We ran r2SCAN meta-GGA on ZrPd5Sn (P4/mmm) and found that its 4d-projected electron count per Zr site in the occupied bands is 2.7, its mean energy of the filled zirconium 4d states measured from the Fermi level is -3.70 eV, its 4d-projected electron count per Pd site in the occupied bands is 9.3, its mean energy of the filled palladium 4d states measured from the Fermi level is -3.71 eV, its 5s-projected electron count per Sn site in the occupied bands is 1.4 and its mean energy of the filled tin 5s states measured from the Fermi level is -8.42 eV. We ran r2SCAN+rVV10 on NaGa2Br3 (I4/mmm) and found that its 4s-projected electron count per Ga site in the occupied bands is 1.9, its occupied Ga 4s band centre relative to the VBM is -3.63 eV, its 4p-projected electron count per Ga site in the occupied bands is 1.0, its 4p-projected electron count per Br site in the occupied bands is 5.4 and its occupied Br 4p band centre relative to the VBM is -3.05 eV. We ran r2SCAN meta-GGA on ScZr2Ru5Si2 (P4/mbm) and found that its 3d-projected electron count per Sc site in the occupied bands is 1.8, its mean energy of the filled scandium 3d states measured from the Fermi level is -1.77 eV, its 4d-projected electron count per Zr site in the occupied bands is 2.8, its mean energy of the filled zirconium 4d states measured from the Fermi level is -2.28 eV, its 4d-projected electron count per Ru site in the occupied bands is 7.5 and its mean energy of the filled ruthenium 4d states measured from the Fermi level is -2.38 eV. We ran r2SCAN meta-GGA on Ti5Pt6Cu (Immm) and found that its 3d-projected electron count per Ti site in the occupied bands is 2.9, its mean energy of the filled titanium 3d states measured from the Fermi level is -2.40 eV, its 5d-projected electron count per Pt site in the occupied bands is 8.9, its mean energy of the filled platinum 5d states measured from the Fermi level is -4.25 eV, its 3d-projected electron count per Cu site in the occupied bands is 9.7 and its mean energy of the filled copper 3d states measured from the Fermi level is -2.97 eV. When Ni3P (I-4) is calculated with r2SCAN meta-GGA, the 3d-projected electron count per Ni site in the occupied bands is 8.9, the mean energy of the filled nickel 3d states measured from the Fermi level is -2.20 eV, the 3p-projected electron count per P site in the occupied bands is 3.8 and the mean energy of the filled phosphorus 3p states measured from the Fermi level is -6.14 eV. When CaRu2GeN (Cmcm) is calculated with r2SCAN meta-GGA, the 4d-projected electron count per Ru site in the occupied bands is 7.2, the mean energy of the filled ruthenium 4d states measured from the Fermi level is -2.80 eV, the 4s-projected electron count per Ge site in the occupied bands is 1.4, the mean energy of the filled germanium 4s states measured from the Fermi level is -9.61 eV, the 4p-projected electron count per Ge site in the occupied bands is 3.0 and the mean energy of the filled germanium 4p states measured from the Fermi level is -3.68 eV. When Nb2Au (P4/nmm) is calculated with r2SCAN meta-GGA, the 4d-projected electron count per Nb site in the occupied bands is 4.2, the mean energy of the filled niobium 4d states measured from the Fermi level is -1.89 eV, the 5d-projected electron count per Au site in the occupied bands is 9.5 and the mean energy of the filled gold 5d states measured from the Fermi level is -5.30 eV. We ran r2SCAN+rVV10 on LaGaP (C2/m) and found that its 5d-projected electron count per La site in the occupied bands is 2.0, its 4f-projected electron count per La site in the occupied bands is 0.2, its mean energy of the filled lanthanum 4f states measured from the Fermi level is -1.97 eV, its 4s-projected electron count per Ga site in the occupied bands is 1.2, its mean energy of the filled gallium 4s states measured from the Fermi level is -5.82 eV and its 4p-projected electron count per Ga site in the occupied bands is 1.8. We ran r2SCAN+rVV10 on Cs2Pb2Te3 (C2/c) and found that its 5p-projected electron count per Cs site in the occupied bands is 6.0, its occupied Cs 5p band centre relative to the VBM is -8.87 eV, its 6s-projected electron count per Pb site in the occupied bands is 1.9, its occupied Pb 6s band centre relative to the VBM is -7.83 eV, its 6p-projected electron count per Pb site in the occupied bands is 1.9 and its 5s-projected electron count per Te site in the occupied bands is 1.8. When C13H20N2O (P-1) is calculated with r2SCAN+rVV10, the 2p-projected electron count per C site in the occupied bands is 2.9, the occupied C 2p band centre relative to the VBM is -5.09 eV, the 1s-projected electron count per H site in the occupied bands is 0.7, the occupied H 1s band centre relative to the VBM is -5.66 eV, the 2p-projected electron count per O site in the occupied bands is 4.7 and the occupied O 2p band centre relative to the VBM is -3.40 eV. When MgNiAs (P4/nmm) is calculated with r2SCAN meta-GGA, the 3d-projected electron count per Ni site in the occupied bands is 9.0, the mean energy of the filled nickel 3d states measured from the Fermi level is -1.95 eV, the 4s-projected electron count per As site in the occupied bands is 1.7, the mean energy of the filled arsenic 4s states measured from the Fermi level is -12.01 eV, the 4p-projected electron count per As site in the occupied bands is 4.4 and the mean energy of the filled arsenic 4p states measured from the Fermi level is -4.22 eV. We ran r2SCAN meta-GGA on LaRh3C (Pm-3m) and found that its 5d-projected electron count per La site in the occupied bands is 2.1, its mean energy of the filled lanthanum 5d states measured from the Fermi level is -3.37 eV, its 4f-projected electron count per La site in the occupied bands is 0.3, its mean energy of the filled lanthanum 4f states measured from the Fermi level is -2.58 eV, its 4d-projected electron count per Rh site in the occupied bands is 8.1 and its mean energy of the filled rhodium 4d states measured from the Fermi level is -2.86 eV.